LaAu2Al in R-3m, no. 166; r²SCAN; principal component of the electric field gradient at the gold site: 11.8 ×10²¹ V/m²; (V_xx − V_yy)/V_zz at the Au site: 0.00
Sr3Cr2NbO9 in P-3m1, no. 164; HSE; computed lowest direct bandgap: 1.34 eV
Tl6MoBr12 in P-1, no. 2; r²SCAN+rVV10; Tl-6s N(E_F) per eV per Tl atom: 0.12; Tl-6p N(E_F) per eV per Tl atom: 0.019; Mo-4d N(E_F) per eV per Mo atom: 1.10; Br-4p N(E_F) per eV per Br atom: 0.16
V2Sb in I4/mmm, no. 139; r²SCAN; highest magnon speed: 83 km/s; minimum spin-wave velocity: 62 km/s
Fe4ZnAl in Cmcm, no. 63; r²SCAN + SOC; Zn orbital magnetic moment (spin quantization axis along b): -0.002 μB; Al orbital magnetic moment (spin quantization axis along b): -0.002 μB; zinc orbital moment m_orb for S ∥ c: -0.002 μB; aluminum orbital moment m_orb for S ∥ c: -0.003 μB
L-SbOF in Pnma, F on O's site, in the growth that favours it most; r²SCAN+rVV10 with HSE06 band edges; defect formation energy at mid-gap: 0.64 eV
ZnMnAsO6 in P-31c, no. 163; HSE; computed electronic band gap: 0.20 eV
Ba4NiOs2O12 in R-3m, no. 166, 189Os Mössbauer parameters; r²SCAN; Os quadrupole coupling constant: -4.13 mm/s; principal component of the electric field gradient at the osmium site: -5.80 ×10²¹ V/m²; (V_xx − V_yy)/V_zz at the Os site: 0.00
hexagonal CuS(0001)/orthorhombic NiSi(011); r²SCAN+rVV10; work of separation: 1.62 J/m^2; minimum interfacial distance: 2.20 Å; contact potential difference Φ(film) − Φ(substrate): 0.92 eV
Sr2AuF6 in Cmce, no. 64, 197Au Mössbauer parameters; r²SCAN; ΔE_Q(Au): 0.23 mm/s; principal component of the electric field gradient at the gold site: 2.07 ×10²¹ V/m²; (V_xx − V_yy)/V_zz at the Au site: 0.58
cubic BAs(110) on a cubic Cu3TaSe4(110) substrate; r²SCAN+rVV10 with HSE06 band edges; valence band lineup (film measured from the substrate): 0.64 eV; conduction band lineup (film measured from the substrate): 0.00 eV
Rb4CaBr6 in R-3c, no. 167, positive charge carriers (holes); r²SCAN + SOC (remark: The holes are so heavy that they may hop rather than move in bands, which the calculation assumes); peak thermoelectric power factor per relaxation time at 300 K: 2.4 ×10¹⁰ W/(m K² s); peak thermoelectric power factor per relaxation time at 600 K: 3.2 ×10¹⁰ W/(m K² s); peak thermoelectric power factor per relaxation time at 900 K: 3.6 ×10¹⁰ W/(m K² s)